Crystal & Space group & System & Functional & Result \\
\hline
Sr4Cu2O7 & P21/c & - & AMSET without the carriers' screening of phonons (r2SCAN's bands fitted to HSE06's, with spin-orbit coupling) & AMSET electron drift mobility at T = 600 K 1 cm²/Vs; maximum n-type power factor at 600 K (AMSET) 1.1 μW/(cm K²); thermoelectric power from AMSET for 10¹⁹ electrons/cm³ at 600 K -517 uV/K; peak dimensionless figure of merit for electron carriers at 600 K with an assumed phonon thermal conductivity κph 0.06; AMSET electron mobility along the second-best axis at 600 K 1 cm²/Vs; Fröhlich scattering rate for electrons in the pristine material at 600 K 474.3 per ps \\
As3 La1 Zn3 & Pnma, no. 62 & - & AMSET without the carriers' screening of phonons (r2SCAN's bands fitted to HSE06's, with spin-orbit coupling) & AMSET electron drift mobility at T = 600 K 61 cm²/Vs; maximum n-type power factor at 600 K (AMSET) 12.3 μW/(cm K²); thermoelectric power from AMSET for 10¹⁹ electrons/cm³ at 600 K -291 uV/K; peak dimensionless figure of merit for electron carriers at 600 K with an assumed phonon thermal conductivity κph 0.52; AMSET electron mobility along the second-best axis at 600 K 73 cm²/Vs; Fröhlich scattering rate for electrons in the pristine material at 600 K 88.9 per ps \\
Bi2 S2 Te1 & R-3m, no. 166 & temperature: 600, bands: hse06, carriers: electrons, doping: 19 & AMSET without the carriers' screening of phonons (r2SCAN's bands fitted to HSE06's, with spin-orbit coupling) & AMSET electron drift mobility at T = 600 K 83 cm²/Vs; AMSET electron mobility along the second-best axis at 600 K 120 cm²/Vs; relative contribution of polar optical phonons to electron scattering in the pure crystal at 600 K 97 %; Fröhlich scattering rate for electrons in the pristine material at 600 K 102.7 per ps; AMSET-calculated mobility at 600 K for an electron concentration of 10¹⁹ cm⁻³ 68 cm²/Vs; n-type electrical conductivity from AMSET at a carrier density of 10¹⁹ cm⁻³ and T = 600 K 109 S/cm \\
imiterite (Ag2HgS2) & P2_1/c, no. 14 & - & AMSET without the carriers' screening of phonons (r2SCAN's bands fitted to HSE06's, with spin-orbit coupling) & AMSET electron drift mobility at T = 600 K 64 cm²/Vs; maximum n-type power factor at 600 K (AMSET) 4.3 μW/(cm K²); thermoelectric power from AMSET for 10¹⁹ electrons/cm³ at 600 K -200 uV/K; peak dimensionless figure of merit for electron carriers at 600 K with an assumed phonon thermal conductivity κph 0.21; AMSET electron mobility along the second-best axis at 600 K 60 cm²/Vs; Fröhlich scattering rate for electrons in the pristine material at 600 K 127.5 per ps \\
chalcopyrite AgInS2 & - & - & AMSET without the carriers' screening of phonons (r2SCAN's bands fitted to HSE06's, with spin-orbit coupling) & AMSET electron drift mobility at T = 600 K 113 cm²/Vs; maximum n-type power factor at 600 K (AMSET) 4.4 μW/(cm K²); thermoelectric power from AMSET for 10¹⁹ electrons/cm³ at 600 K -177 uV/K; peak dimensionless figure of merit for electron carriers at 600 K with an assumed phonon thermal conductivity κph 0.22; AMSET electron mobility along the second-best axis at 600 K 108 cm²/Vs; Fröhlich scattering rate for electrons in the pristine material at 600 K 74.5 per ps \\
ordered Mg0.75Zn0.25Te & I-42m, no. 121 & temperature: 600, bands: hse06, carriers: electrons, doping: 19 & AMSET without the carriers' screening of phonons (r2SCAN's bands fitted to HSE06's, with spin-orbit coupling) & AMSET electron drift mobility at T = 600 K 104 cm²/Vs; AMSET electron mobility along the second-best axis at 600 K 102 cm²/Vs; relative contribution of polar optical phonons to electron scattering in the pure crystal at 600 K 97 %; Fröhlich scattering rate for electrons in the pristine material at 600 K 82.6 per ps; AMSET-calculated mobility at 600 K for an electron concentration of 10¹⁹ cm⁻³ 72 cm²/Vs; n-type electrical conductivity from AMSET at a carrier density of 10¹⁹ cm⁻³ and T = 600 K 116 S/cm \\
Be1 Cu1 Ga1 Se3 & I-42d, no. 122 & temperature: 600, bands: hse06, carriers: electrons, doping: 19 & AMSET without the carriers' screening of phonons (r2SCAN's bands fitted to HSE06's, with spin-orbit coupling) & AMSET electron drift mobility at T = 600 K 161 cm²/Vs; AMSET electron mobility along the second-best axis at 600 K 185 cm²/Vs; relative contribution of polar optical phonons to electron scattering in the pure crystal at 600 K 93 %; Fröhlich scattering rate for electrons in the pristine material at 600 K 43.5 per ps; AMSET-calculated mobility at 600 K for an electron concentration of 10¹⁹ cm⁻³ 98 cm²/Vs; n-type electrical conductivity from AMSET at a carrier density of 10¹⁹ cm⁻³ and T = 600 K 157 S/cm \\
4H-ZnS & P6_3mc, no. 186 & - & AMSET without the carriers' screening of phonons (r2SCAN's bands fitted to HSE06's, with spin-orbit coupling) & AMSET electron drift mobility at T = 600 K 83 cm²/Vs; maximum n-type power factor at 600 K (AMSET) 3.7 μW/(cm K²); thermoelectric power from AMSET for 10¹⁹ electrons/cm³ at 600 K -188 uV/K; peak dimensionless figure of merit for electron carriers at 600 K with an assumed phonon thermal conductivity κph 0.19; AMSET electron mobility along the second-best axis at 600 K 82 cm²/Vs; Fröhlich scattering rate for electrons in the pristine material at 600 K 94.3 per ps \\
Ag2BeSiTe4 & I-4 & - & AMSET without the carriers' screening of phonons (r2SCAN's bands fitted to HSE06's, with spin-orbit coupling) & AMSET electron drift mobility at T = 600 K 68 cm²/Vs; thermoelectric power from AMSET for 10¹⁹ electrons/cm³ at 600 K -320 uV/K; AMSET electron mobility along the second-best axis at 600 K 73 cm²/Vs; Fröhlich scattering rate for electrons in the pristine material at 600 K 51.7 per ps; relative contribution of polar optical phonons to electron scattering in the pure crystal at 600 K 85 %; n-type electrical conductivity from AMSET at a carrier density of 10¹⁹ cm⁻³ and T = 600 K 78 S/cm \\
Hg1 Mg2 S3 & Cmc2_1, no. 36 & temperature: 600, bands: hse06, carriers: electrons, doping: 19 & AMSET without the carriers' screening of phonons (r2SCAN's bands fitted to HSE06's, with spin-orbit coupling) & AMSET electron drift mobility at T = 600 K 28 cm²/Vs; AMSET electron mobility along the second-best axis at 600 K 29 cm²/Vs; relative contribution of polar optical phonons to electron scattering in the pure crystal at 600 K 96 %; Fröhlich scattering rate for electrons in the pristine material at 600 K 203.3 per ps; AMSET-calculated mobility at 600 K for an electron concentration of 10¹⁹ cm⁻³ 24 cm²/Vs; n-type electrical conductivity from AMSET at a carrier density of 10¹⁹ cm⁻³ and T = 600 K 39 S/cm \\
Mg1 Te1 & F-43m, no. 216 & temperature: 600, bands: hse06, carriers: electrons, doping: 19 & AMSET without the carriers' screening of phonons (r2SCAN's bands fitted to HSE06's, with spin-orbit coupling) & AMSET electron drift mobility at T = 600 K 82 cm²/Vs; AMSET electron mobility along the second-best axis at 600 K 82 cm²/Vs; relative contribution of polar optical phonons to electron scattering in the pure crystal at 600 K 96 %; Fröhlich scattering rate for electrons in the pristine material at 600 K 101.4 per ps; AMSET-calculated mobility at 600 K for an electron concentration of 10¹⁹ cm⁻³ 59 cm²/Vs; n-type electrical conductivity from AMSET at a carrier density of 10¹⁹ cm⁻³ and T = 600 K 95 S/cm \\
Ba1 P2 & P2_1/c, no. 14 & - & AMSET without the carriers' screening of phonons (r2SCAN's bands fitted to HSE06's, with spin-orbit coupling) & AMSET electron drift mobility at T = 600 K 16 cm²/Vs; maximum n-type power factor at 600 K (AMSET) 4.7 μW/(cm K²); thermoelectric power from AMSET for 10¹⁹ electrons/cm³ at 600 K -319 uV/K; peak dimensionless figure of merit for electron carriers at 600 K with an assumed phonon thermal conductivity κph 0.24; AMSET electron mobility along the second-best axis at 600 K 15 cm²/Vs; Fröhlich scattering rate for electrons in the pristine material at 600 K 192.8 per ps \\
B1 Ca3 O3 P1 & P6_3/mmc, no. 194 & - & AMSET without the carriers' screening of phonons (r2SCAN's bands fitted to HSE06's, with spin-orbit coupling) & AMSET electron drift mobility at T = 600 K 25 cm²/Vs; maximum n-type power factor at 600 K (AMSET) 5.8 μW/(cm K²); thermoelectric power from AMSET for 10¹⁹ electrons/cm³ at 600 K -295 uV/K; peak dimensionless figure of merit for electron carriers at 600 K with an assumed phonon thermal conductivity κph 0.27; AMSET electron mobility along the second-best axis at 600 K 31 cm²/Vs; Fröhlich scattering rate for electrons in the pristine material at 600 K 185.8 per ps \\
HgCdTe2 & P-4m2 & - & AMSET without the carriers' screening of phonons (r2SCAN's bands fitted to HSE06's, with spin-orbit coupling) & AMSET electron drift mobility at T = 600 K 530 cm²/Vs; maximum n-type power factor at 600 K (AMSET) 3.5 μW/(cm K²); thermoelectric power from AMSET for 10¹⁹ electrons/cm³ at 600 K -80 uV/K; peak dimensionless figure of merit for electron carriers at 600 K with an assumed phonon thermal conductivity κph 0.18; AMSET electron mobility along the second-best axis at 600 K 537 cm²/Vs; Fröhlich scattering rate for electrons in the pristine material at 600 K 50.1 per ps \\
Cu2CdSiTe2S2 & C2 & - & AMSET without the carriers' screening of phonons (r2SCAN's bands fitted to HSE06's, with spin-orbit coupling) & AMSET electron drift mobility at T = 600 K 181 cm²/Vs; thermoelectric power from AMSET for 10¹⁹ electrons/cm³ at 600 K -183 uV/K; AMSET electron mobility along the second-best axis at 600 K 188 cm²/Vs; Fröhlich scattering rate for electrons in the pristine material at 600 K 44.7 per ps; relative contribution of polar optical phonons to electron scattering in the pure crystal at 600 K 93 %; AMSET peak σS² along the most favourable axis divided by σS² along the least favourable axis at equal n-type doping and 600 K 1.3 \\
Li2 Se3 Si1 & Cmc2_1, no. 36 & - & AMSET without the carriers' screening of phonons (r2SCAN's bands fitted to HSE06's, with spin-orbit coupling) & AMSET electron drift mobility at T = 600 K 12 cm²/Vs; maximum n-type power factor at 600 K (AMSET) 6.5 μW/(cm K²); thermoelectric power from AMSET for 10¹⁹ electrons/cm³ at 600 K -411 uV/K; peak dimensionless figure of merit for electron carriers at 600 K with an assumed phonon thermal conductivity κph 0.34; AMSET electron mobility along the second-best axis at 600 K 11 cm²/Vs; Fröhlich scattering rate for electrons in the pristine material at 600 K 181.6 per ps \\
Ca1 Hf1 N2 & R-3m, no. 166 & - & AMSET without the carriers' screening of phonons (r2SCAN's bands fitted to HSE06's, with spin-orbit coupling) & AMSET electron drift mobility at T = 600 K 48 cm²/Vs; maximum n-type power factor at 600 K (AMSET) 12.8 μW/(cm K²); thermoelectric power from AMSET for 10¹⁹ electrons/cm³ at 600 K -310 uV/K; peak dimensionless figure of merit for electron carriers at 600 K with an assumed phonon thermal conductivity κph 0.50; AMSET electron mobility along the second-best axis at 600 K 50 cm²/Vs; Fröhlich scattering rate for electrons in the pristine material at 600 K 111.8 per ps \\
Ca1 P2 Zn2 & P-3m1, no. 164 & - & AMSET without the carriers' screening of phonons (r2SCAN's bands fitted to HSE06's, with spin-orbit coupling) & AMSET electron drift mobility at T = 600 K 48 cm²/Vs; maximum n-type power factor at 600 K (AMSET) 29.3 μW/(cm K²); thermoelectric power from AMSET for 10¹⁹ electrons/cm³ at 600 K -395 uV/K; peak dimensionless figure of merit for electron carriers at 600 K with an assumed phonon thermal conductivity κph 0.94; AMSET electron mobility along the second-best axis at 600 K 67 cm²/Vs; Fröhlich scattering rate for electrons in the pristine material at 600 K 96.5 per ps \\
Al2GeTe & I-42d & - & AMSET without the carriers' screening of phonons (r2SCAN's bands fitted to HSE06's, with spin-orbit coupling) & AMSET electron drift mobility at T = 600 K 98 cm²/Vs; maximum n-type power factor at 600 K (AMSET) 31.1 μW/(cm K²); thermoelectric power from AMSET for 10¹⁹ electrons/cm³ at 600 K -370 uV/K; peak dimensionless figure of merit for electron carriers at 600 K with an assumed phonon thermal conductivity κph 1.06; AMSET electron mobility along the second-best axis at 600 K 106 cm²/Vs; Fröhlich scattering rate for electrons in the pristine material at 600 K 40.5 per ps \\
In1 S6 Sc3 & R3, no. 146 & - & AMSET without the carriers' screening of phonons (r2SCAN's bands fitted to HSE06's, with spin-orbit coupling) & AMSET electron drift mobility at T = 600 K 6 cm²/Vs; maximum n-type power factor at 600 K (AMSET) 9.2 μW/(cm K²); thermoelectric power from AMSET for 10¹⁹ electrons/cm³ at 600 K -469 uV/K; peak dimensionless figure of merit for electron carriers at 600 K with an assumed phonon thermal conductivity κph 0.43; AMSET electron mobility along the second-best axis at 600 K 7 cm²/Vs; Fröhlich scattering rate for electrons in the pristine material at 600 K 280.9 per ps \\
H2 Hf1 S1 & P-3m1, no. 164 & temperature: 600, bands: hse06, carriers: electrons, doping: 19 & AMSET without the carriers' screening of phonons (r2SCAN's bands fitted to HSE06's, with spin-orbit coupling) & AMSET electron drift mobility at T = 600 K 8 cm²/Vs; AMSET electron mobility along the second-best axis at 600 K 9 cm²/Vs; relative contribution of polar optical phonons to electron scattering in the pure crystal at 600 K 73 %; Fröhlich scattering rate for electrons in the pristine material at 600 K 76.0 per ps; AMSET-calculated mobility at 600 K for an electron concentration of 10¹⁹ cm⁻³ 6 cm²/Vs; n-type electrical conductivity from AMSET at a carrier density of 10¹⁹ cm⁻³ and T = 600 K 10 S/cm \\
Cd3 S1 Te2 & P3m1, no. 156 & - & AMSET without the carriers' screening of phonons (r2SCAN's bands fitted to HSE06's, with spin-orbit coupling) & AMSET electron drift mobility at T = 600 K 138 cm²/Vs; maximum n-type power factor at 600 K (AMSET) 3.6 μW/(cm K²); thermoelectric power from AMSET for 10¹⁹ electrons/cm³ at 600 K -150 uV/K; peak dimensionless figure of merit for electron carriers at 600 K with an assumed phonon thermal conductivity κph 0.19; AMSET electron mobility along the second-best axis at 600 K 134 cm²/Vs; Fröhlich scattering rate for electrons in the pristine material at 600 K 81.4 per ps \\